First-principles data

compound; system; functional; average Bader charge of Ce [e]; average Bader charge of Hf [e]; average Bader charge of O [e]
antipolar orthorhombic (Pbca) HfO2 with Ce on 12.5% of the cation sites; clamped to the polar phase's (001) plane at -2% biaxial strain, in its own lowest orientation, one quasi-random Hf28Ce4O64 cell; r2SCAN+rVV10; 2.41; 2.73; -1.34